According to HSE06 with a spin-orbit shift, the 2D heterostructure PbI$_2$/WSeTe has a calculated band gap E$_g$ of WSeTe of 1.493 eV and a calculated band gap E$_g$ of PbI$_2$ of 2.450 eV. According to HSE06 with a spin-orbit shift, the 2D heterostructure GeBi$_2$Te$_4$/phosphorene has a calculated band gap E$_g$ of phosphorene of 1.554 eV and a calculated band gap E$_g$ of GeBi$_2$Te$_4$ of 0.532 eV. According to HSE06 with a spin-orbit shift, the 2D heterostructure BiBrTe/MoTeSe has a calculated band gap E$_g$ of MoTeSe of 1.592 eV and a calculated band gap E$_g$ of BiBrTe of 1.226 eV. At the HSE06 with a spin-orbit shift level, SnS on BiTeI (remark: unreliable, as it has next to no gap) shows a calculated band gap E$_g$ of BiTeI of 0.974 eV and a calculated band gap E$_g$ of SnS of 2.126 eV.